formula & symmetry & case & method & remark & ΔEB(O 1s) relative to the same site in the perfect lattice [eV] & O 1s core-level binding energy shift relative to the average over O sites in the perfect crystal [eV] & initial-state contribution to the O 1s core-level shift relative to the same site in the perfect crystal [eV] & ΔEB(O 1s) due to final-state effects (vs. the same site in the pristine host) [eV] \\
\hline
IGZO & P2/m, No. 10 & Ga-on-In antisite defect, Ga and Zn ordered in rows, charge 0, on the In site with 6 O at 2.17 to 2.23 Å, atom: O with 2 Ga at 1.94 to 2.12 Å and 2 In at 2.22 Å, 2.1 Å from the defect & r²SCAN ΔSCF & such values missed their lab check & -0.04 & -0.14 & -0.03 & -0.01 \\